DFT results

At the GGA-PBEsol level, the (001) facet of RuCoAl (No. 63) (slab thickness = 10.6 Å) shows a surface energy γ of 2.08 J/m2.
At the BLYP level, ScAg2InO4 (P-3m1) (remark: doubtful: it includes the strain energy of another functional's geometry) shows an enthalpy of formation of -1.76 eV atom⁻¹.
At the BEEF-vdW level, Mo substituting for Ta in TiSi3TaC5 (P3m1) (1 in 4) (remark: doubtful: it includes the strain energy of another functional's geometry) shows a substitution energy of 0.76 eV.
According to PET-OMAD-S (machine-learned potential), Hf substituting for Ti (Hf_{Ti}) (site 2 of 2) in Ti3VC3 (No. 63) (1 in every 12 substituted) has a substitution energy of 0.18 eV.
According to SevenNet-0 (machine-learned potential), the (010) facet of WInO4 (No. 65) (slab thickness = 10.5 Å) has a surface energy γ of 0.45 J/m2.
At the HSE06 hybrid DFT level, Y2ScN3 (P-3m1) shows a mean atomic volume of 13.4 Å^3/atom.
According to PET-OMAD-S (machine-learned potential), LaMoN3 (No. 11) has a mean atomic volume of 16.9 Å^3/atom.
According to r2SCAN meta-GGA, the (100) facet of ThOsSi3 (No. 107) (slab thickness = 6.3 Å) has an avg. NN distance r_NN of 2.500 Å, a film thickness t from the outermost nuclear positions of 4.381 Å and a minimum nearest-neighbour distance of 2.285 Å.
According to GGA-PBEsol, MgAsP (Pna21) has a bulk modulus K of 50 GPa.
At the HISS level, N substituting for O (N_{O}) (site 4 of 8) in Ca3LaTi4O12 (No. 6) (1 in every 24 substituted) shows a near-Fermi-level density of states (DOS, window half-width ≈ 0.4 eV) of 0.136 states/eV per atom.
According to GGA-PBEsol, the (11-20) facet of CaPtAs (No. 187) (slab thickness = 10.5 Å) has a work function φ of 4.08 eV.
According to GGA-PBEsol, Cd substituting for Ni in Fe2PtNiN (P4/mmm) (1 in 6) has a near-Fermi-level density of states (DOS, window half-width ≈ 0.4 eV) of 0.829 states/eV per atom, a spin polarization near the Fermi level of -54.75 %, a net spin magnetisation per cell of 34.77 Bohr magnetons and a largest on-site spin moment of 2.446 Bohr magnetons.
According to r2SCAN meta-GGA, Hf3Zr3O2 (No. 1) has an average distance from Hf to its 2 nearest neighbors of 2.231 Å.
According to GGA-PBEsol, a neutral Au antisite on the Ag site (Au_{Ag}) (site 7 of 8) in AuAg8In3 (No. 156) (48-atom supercell, referenced to the pure elements) has a ΔE_f of -0.16 eV.
At the WC level, neutral H at an interstitial site (H_{i}) in HfNiAl5 (No. 123) (28-atom supercell, referenced to the pure elements) (remark: doubtful: it includes the strain energy of another functional's geometry) shows a ΔE_f of 0.08 eV.
At the r2SCAN meta-GGA level, a neutral vanadium antisite on the Pt site in V2RhPt (No. 65) (32-atom supercell, referenced to the pure elements) shows a ΔE_f of 1.64 eV.